DFT results

crystal	system	method	remark	ΔG‡ at 25 °C (maximum rise in G from the reactants or any prior minimum) [kJ/mol]	log10 of the pseudo-first-order Eyring rate constant per bond in s⁻¹ at 25 °C and 1 mol/L etchant
splitting of the Si–O linkage of Si(OSiH<sub>3</sub>)<sub>2</sub>(NH<sub>2</sub>)-OSiH<sub>3</sub> (a molecular model of silicon oxynitride) by the F⁻ anion in aqueous media	3 added explicit waters, c(etchant) = 1 mol/L, along the associative path	ωB97M-V/C-PCM//B3LYP-D4	this method missed its lab check	73.9	-0.2